compound	symmetry	method	result
In4MnCuS8	R3m, No. 160	DFT-r2SCAN	1D u_rms(Cu) at 298 K 0.122 Å; 1D u_rms(Mn) at 298 K 0.101 Å; 1D u_rms(In) at 298 K 0.104 Å; 1D u_rms(S) at 298 K 0.099 Å
GdLa15O24	C2, No. 5	DFT-r2SCAN	1D u_rms(La) at 298 K 0.070 Å; 1D u_rms(Gd) at 298 K 0.068 Å; 1D u_rms(O) at 298 K 0.088 Å